First-principles data

Q: What does PBEsol give for C5 Ti8 (space group R-3m, no. 166) (geometry optimized at the r²SCAN level)?
A: The product ρλ of resistivity and mean free path (constant mean free path, along a) is 34.7 ×10⁻¹⁶ Ω m², the product ρλ of resistivity and mean free path (constant mean free path, along c) is 37.9 ×10⁻¹⁶ Ω m² and the product ρλ of resistivity and mean free path (constant mean free path, from the conductivity's mean over directions) is 35.7 ×10⁻¹⁶ Ω m².

Task: estimate the r2SCAN+rVV10//rev-vdW-DF2 result for an atomic F adlayer on the Ni/Si-terminated NiSi(010) surface (b < a < c) (simulation cell of 1.16 nm² in the surface plane) (remark: not checked against measurements).
Answer: mean formation energy per adsorbate (0.9 per nm², against F2(g)) -4.60 eV, mean formation energy per adsorbate (3.5 per nm², against F2(g)) -4.61 eV and mean formation energy per adsorbate (6.9 per nm², against F2(g)) -4.58 eV

Task: estimate the HSE06 on r2SCAN geometries result for an O atom (bonded to 2 Ga and 2 Zn; 2.93 Å from the defect) at interstitial H (charge -1; as a hydroxyl; nearest metals Ga at 2.3 Å, Zn at 2.5 Å, Ga at 2.6 Å, In at 2.8 Å and In at 2.8 Å) in amorphous In-Ga-Zn oxide (In:Ga:Zn = 3:2:1) (remark: such values missed their lab check; a learned potential made the glass; metals trap two of the electrons, and in HSE06 such forms are almost never as stable as charge +1; includes a lasting rearrangement of the glass).
Answer: quadrupole coupling C_Q of ¹⁷O 2.64 MHz

Q: What does r2SCAN + harmonic transition-state theory give for a Si dangling bond (backed by three Si, a centre of the Pb family) near the interface of SiO2 on a Si(001) substrate (0.9 Å into the Si from interface 1, total charge +1, reaction: Si-H + H in a bond of the channel → bare Si + H2) (remark: one path at one site in one model; the H2 is bound to the site; may include a change elsewhere in the stack; only H's modes are counted; no tunnelling; the same calculation in HSE06 missed its lab check)?
A: The kinetic isotope effect on the forward rate, hydrogen over deuterium (at 125 °C) is 3.2, the kinetic isotope effect on the forward rate, hydrogen over deuterium (at 400 °C) is 2.0, the kinetic isotope effect on the reverse rate, hydrogen over deuterium (at 125 °C) is 4.1 and the kinetic isotope effect on the reverse rate, hydrogen over deuterium (at 400 °C) is 2.6.

Q: What does HSE06 (partly with r2SCAN force constants) + T-matrix and Boltzmann transport give for W on the Al site in wurtzite AlN (q = +3, defect density 1×10²⁰ cm⁻³, without phonon-carrier scattering) (remark: the same calculation in r2SCAN missed its lab check on dopants that give free carriers; the defect's scattering is probably a little low)?
A: The lattice thermal conductivity at 300 K (perpendicular to c) is 86.3 W/(m K) and the lattice thermal conductivity at 300 K (along c) is 88.2 W/(m K).

Q: What does PBEsol on rescaled r2SCAN geometries give for a freestanding 1.47-nm-diameter nanowire oriented along the [111] direction of Au (space group Fm-3m, no. 225) (69 atoms per unit cell) (remark: not checked against measurements)?
A: The excess energy over the bulk crystal (0 K) is 0.365 eV/atom and the excess energy per nominal surface area (0 K) is 1.25 J/m².

Q: What does r²SCAN give for the 11 non-hydroxyl O atoms (those within 4 Å of the defect) at interstitial H (charge +1; as a hydroxyl; nearest metals Zn at 2.3 Å, In at 2.5 Å, Zn at 2.6 Å, Ga at 2.6 Å and Zn at 2.8 Å) in amorphous InGaZnO4 (remark: not checked against measurements; a learned potential made the glass; without the cell's charged background, about 0.2 eV higher per unit of positive charge)?
A: The mean initial-state O 1s binding-energy shift (relative to the same atoms without the defect) is 0.11 eV.

Task: estimate the transition-state theory on rev-vdW-DF2//r2SCAN+rVV10 result for MoOCl4 adsorbed on a full inhibitor layer of acetic acid (bound by AcOH + OH* → C2H3O2* + H2O; 3.4 per nm²) on amorphous SiO2 with 4.1 OH per 100 Å² of surface (lateral cell area: 1.45 nm²) (remark: not checked against measurements; one patch of a glass that a learned potential made; the slab has a lower form; with estimated vibrations).
Answer: Arrhenius activation energy of molecular desorption (400 °C) 0.90 eV, log10 of the rate constant of molecular desorption in s⁻¹ (250 °C) 9.4, log10 of the rate constant of molecular desorption in s⁻¹ (400 °C) 11.4 and log10 of the rate constant of molecular desorption in s⁻¹ (550 °C) 12.6

Q: What does PBEsol ΔSCF on r2SCAN+rVV10 geometries give for a C atom (bonded to 3 H and In; one of 3 alike) of intact adsorbed InMe3 on Ir(111), with a quarter layer of O in fcc hollows (2×2) (coverage 0.98 per nm²) (remark: its lab check passed, but had no case like this; at best metastable, as a reacted form is lower)?
A: The core-level C 1s binding energy (from the Fermi level, calibrated to one measured line) is 282.05 eV.

Q: What does r2SCAN+rVV10//rev-vdW-DF2 give for NH2NH adsorbed on Ru(0001) precovered with 9.8 NH per nm² (1.02 nm² cell) (remark: the same calculation in rev-vdW-DF2 missed its lab check on clean surfaces; the layer rearranges into a higher form than its reference, and a lower one may exist)?
A: The formation energy (against NH3(g) and H2(g)) is 1.73 eV and the change in adsorption energy from the clean surface (positive if weaker) is 1.68 eV.

Task: estimate the r2SCAN+rVV10 result for a free-standing (111) film of 5 cation layers cut from polar orthorhombic (Pca21) ZrO2 (polar axis c, with 4 H2O taken up on each face and 1 × (H⁺ taken off on the positive face and H⁺ added on the negative face) per 46 Å² cell) (remark: not checked against measurements).
Answer: mean bond length of OH bound to 2 cations (at the polarization's negative face) 2.22 Å, mean Bader charge of OH bound to 2 cations (at the polarization's negative face) -0.71 e, mean Bader charge of H2O bound to no cations (at the polarization's negative face) -0.01 e, mean bond length of H2O bound to 1 cation (at the polarization's negative face) 2.35 Å and mean Bader charge of H2O bound to 1 cation (at the polarization's negative face) 0.00 e

Task: estimate the rev-vdW-DF2 result for the band of the O-H stretch of hydrogen-bonded OH bonded to two Al (the lower in wavenumber of 2 such; one mode per cell) at the reacting site after the step O-H* + Hf(MeCp)2Me(OMe) → O-Hf(MeCp)2(OMe)* + CH4 on OH-terminated α-Al2O3(0001) with 15.3 bridging OH nm⁻² (lateral cell size 1.4 nm²) (remark: not checked against measurements; the product may have lower forms).
Answer: infrared intensity (per cell, field normal to the surface) 220 km/mol

Q: What does DD-r2SCAN give for a vacancy of Ga next to a vacancy of P in zinc-blende GaP (space group F-43m) (in its lowest form at each charge) (remark: not checked against measurements)?
A: The relaxation volume (charge 0) is 1.2 Å³, the slope of the formation energy with tensile biaxial strain in the (001) plane (charge 0) is -8 meV/%, the slope of the formation energy with tensile strain under uniaxial stress along [110] (charge 0, minimum over orientations) is -21 meV/% and the slope of the formation energy with tensile strain under uniaxial stress along [110] (charge 0, maximum over orientations) is 14 meV/%.

Q: What does DD-RSH-CAM give for Zr on the Hf site in Hf1 O4 Si1 (space group I41/amd, no. 141) (remark: less sure for a partly filled d or f shell; the carriers may be the host's own; a charge may not be stable)?
A: The transition level above valence band (-1/-2) is 8.55 eV and the transition level below conduction band (-1/-2) is 0.31 eV.

Task: estimate the RPBE result for vanadium on the Co site in Co1 Si1 (space group P213, no. 198) (remark: it's magnetic in only some functionals).
Answer: local magnetic moment of the V defect atom along the cell's 1.05 μB

Task: estimate the r²SCAN result for an O vacancy (charge +1; the missing O was bonded to 4 Zn; nearest metals Zn at 2.0 Å, Zn at 2.0 Å, Zn at 2.1 Å, Zn at 2.2 Å and Zn at 2.8 Å) in a-Ga-Zn-O (cation ratio Ga:Zn = 1:5) (remark: not checked against measurements; a learned potential made the glass; it may ionize in a larger cell; this form is never the stable one in HSE06).
Answer: standard deviation of the whole ESR pattern from In, Ga and H hyperfine splittings 2.9 mT, standard deviation of the whole ESR pattern from In, Ga and H hyperfine splittings (without the nucleus that adds most) 1.4 mT and participation ratio of the spin (as a share of a cell of about 150 atoms) 0.166

Task: estimate the HISS result for V_In with 2 added H near the a-HfO2/a-In3GaZn2O8 interface (a-In3GaZn2O8 side of interface 1, d = 3.2 Å) (remark: one site in one model; includes a wider rearrangement of the stack; a broken-symmetry spin state; not checked against measurements).
Answer: binding energy (positive if bound) relative to 2 free H atoms (charge +2 before and after) 9.11 eV and binding energy (positive if bound) relative to 2 free H atoms (Fermi level at the VBM of amorphous In3GaZn2O8) 9.81 eV

Task: estimate the rev-vdW-DF2 result for CH2CHO adsorbed on the W(110) surface.
Answer: shortest bond from adsorbate C to surface W 2.30 Å, shortest bond from adsorbate H to surface W 2.16 Å, shortest bond from adsorbate O to surface W 2.13 Å, longest C-H bond length within the adsorbate 1.14 Å, C-C bond length within the adsorbate 1.45 Å and C-O bond length within the adsorbate 1.41 Å

Q: What does harmonic transition-state theory on RPBE//rev-vdW-DF2 give for the reaction Mo((CH3)3CNH)N* → Mo((CH3)3CN)N* + H* on Mo/N-terminated β-Mo2N(001) (remark: the program warned about an electronic state)?
A: The log10 of the backward rate constant in s⁻¹ (300 °C, per site at unit coverages) is 2.7.

Q: What does PBEsol + Boltzmann transport with electron-phonon scattering give for Bi1 In1 (space group P4/nmm, no. 129) (remark: the same calculation in r2SCAN missed its lab check; without dispersion, so weakly bound layers or chains may lie too far apart)?
A: The phonon-limited resistivity at 295 K (along a) is 23.8 μΩ cm, the phonon-limited resistivity at 295 K (along c) is 42.0 μΩ cm, the phonon-limited resistivity at 295 K (from the conductivity's mean over directions) is 27.8 μΩ cm and the electron mean free path at 295 K, as ρλ over the phonon-limited resistivity is 9.44 nm.

Task: estimate the r2SCAN-D4//ωB97X-D3(BJ) result for the gas-phase reaction MoO2Br2 + SiF(OH)(OSiH3)2 → MoO2(OSiF(OSiH3)2)Br + HBr (second reactant: a molecular model of a silanol beside a fluoride; surface modeled: silica) (remark: not checked against measurements).
Answer: activation enthalpy at 298 K (from separated reactants, singlet path) 29.0 kJ/mol

Q: What does LAK on r2SCAN geometries give for InAs (space group F-43m) doped with 5.6×10²⁰ cm⁻³ Sn occupying 3.12% of the In sublattice (neutral dopants in a periodic supercell, lattice constants fixed at the undoped r2SCAN+rVV10 values, without SOC) (remark: the same calculation in HSE06 missed its lab check)?
A: The rise of the absorption edge (undoped host with as many electrons in rigid bands) is 1.291 eV, the optical effective mass (undoped host with as many electrons in rigid bands) is 0.251 m_e and the unscreened plasma energy (undoped host with as many electrons in rigid bands) is 1.75 eV.

Task: estimate the r²SCAN result for Mg on Ga's site in zinc-blende GaAs (space group F-43m) (charge -1) (remark: such values missed their lab check, which had only other elements; one k-point can split like atoms by about 0.3 eV).
Answer: initial-state Ga 2p binding-energy shift from the perfect crystal (mean over 12 atoms 4.0 Å from the defect's centre) -0.29 eV

Task: estimate the r²SCAN result for magnesium atom replacing nickel at the Σ3 [1-10](112) symmetric tilt grain boundary in NiAl of CsCl type (one impurity atom per 0.80 nm²) (remark: not checked against measurements).
Answer: Rice-Wang change in the work of separation per solute atom (negative if embrittling) (solute at its most stable site on either fracture surface) -1.93 eV, change in the work of separation per area (solute at its most stable site on either fracture surface) -0.38 J/m² and free-surface segregation energy from a substitutional site in bulk NiAl (negative if bound) (solute at its most stable site on either fracture surface) -2.41 eV

Q: What does ωB97M-V//ωB97X-D3(BJ) give for I⁻ formation from gaseous RhOI by electron-induced ion-pair dissociation, leaving RhO⁺ (remark: not checked against measurements)?
A: The thermochemical threshold energy at 0 K is 7.79 eV.

Task: estimate the r2SCAN-D4/SMD//B3LYP-D4 result for the aqueous cleavage of the Si-N bond of Si(OSiH3)(NH2)2-NHSiH3 (a cluster model of silicon oxynitride) by HF (3 further explicit waters, etchant at 1 mol/L, associative path) (remark: this method missed its lab check; the change with temperature is unreliable; probably overstates the barrier, as another protonated group would leave first; ωB97M-V's Si-N barriers are far below those from measured etch rates).
Answer: log10 of the Eyring rate per bond in s⁻¹ (80 °C, 1 mol/L of etchant) 4.1

Task: estimate the PBE0-D3(BJ)//ωB97X-D3(BJ) result for the EI fragmentation Si(SH)3 + e⁻ → [SH]⁺ + Si(SH)2 + 2e⁻ (gas phase) (remark: not checked against measurements).
Answer: thermochemical threshold energy at 0 K 12.45 eV

Task: estimate the r2SCAN + T-matrix and Boltzmann transport result for Ga on the C site in 3C-SiC (space group F-43m, no. 216) (q = -1, defect density 1×10²⁰ cm⁻³, without phonon-carrier scattering) (remark: this method missed its lab check on dopants that give free carriers; the defect's scattering is probably a little low).
Answer: mean phonon-defect scattering rate from the force-constant change alone (2 THz) 0.11 ns⁻¹, mean phonon-defect scattering rate from the force-constant change alone (3 THz) 0.60 ns⁻¹, mean phonon-defect scattering rate from the force-constant change alone (4 THz) 2.3 ns⁻¹, mean phonon-defect scattering rate from the force-constant change alone (6 THz) 22 ns⁻¹, mean phonon-defect scattering rate from the force-constant change alone (8 THz) 170 ns⁻¹ and mean phonon-defect scattering rate from the force-constant change alone (12 THz) 100 ns⁻¹

Q: What does r2SCAN+rVV10 give for a free-standing (001) film of 4 cation layers cut from monoclinic (P21/c) Hf0.5Zr0.5O2 (Hf and Zr in alternate planes, bare) (remark: not checked against measurements)?
A: The mean cation Bader charge in cation layer 1 (counted from the face with the higher vacuum level) is 2.60 e, the mean cation Bader charge in cation layer 2 (counted from the face with the higher vacuum level) is 2.66 e, the mean cation Bader charge in cation layer 3 (counted from the face with the higher vacuum level) is 2.66 e and the mean cation Bader charge in cation layer 4 (counted from the face with the higher vacuum level) is 2.60 e.

Task: estimate the r2SCAN+rVV10 result for a fully strained (unrelaxed in-plane) epitaxial Rh layer on Re(0001) (1 atomic layer).
Answer: work function 4.45 eV, shortest distance from the first layer to substrate Re 2.61 Å, Bader charge per atom of the first layer -0.26 e, magnitude of the top layer's Hirshfeld spin moment per atom 0.00 μB and top layer's d-band centre relative to the Fermi level -2.17 eV

Q: What does HSE06 on r2SCAN+rVV10 geometries give for monolayer WS2 on a polar monolayer of α-In2Se3-type Al2Se3 (2×2 on √3×√3 cells, rotated by 30°, the polar layer strained to fit, the polar layer's dipole towards WS2, which lies on its fourfold side) (remark: not checked against measurements)?
A: The theoretical band gap is 1.1 eV.

Q: What does transition-state theory on HSE06-D3(BJ)//r2SCAN+rVV10 with a ωB97M-V cluster correction give for the etch step (*N)2(*NH)SiF + H2O(g) → (*N)2SiF(OH)···*NH2 (H2O adding across the Si-N back bond (to *NH); biaxially strained by +4%) on β-Si3N4(0001) with 6.0 NH2 and 6.0 NH per nm² (1.62 nm² cell) (remark: r2SCAN+rVV10 missed its lab check on barriers)?
A: The log10 of the rate of crossing the barrier in s⁻¹ (from the gas at 1 Torr, per free site, 25 °C) is -18.6, the log10 of the rate of crossing the barrier in s⁻¹ (from the gas at 1 Torr, per free site, 250 °C) is -10.0, the log10 of the rate of crossing the barrier in s⁻¹ (from the gas at 1 Torr, per free site, 600 °C) is -5.3, the log10 of the rate constant of crossing the barrier in s⁻¹ (from the adsorbed state, 25 °C) is -15.3, the log10 of the rate constant of crossing the barrier in s⁻¹ (from the adsorbed state, 250 °C) is -4.3 and the log10 of the rate constant of crossing the barrier in s⁻¹ (from the adsorbed state, 600 °C) is 1.6.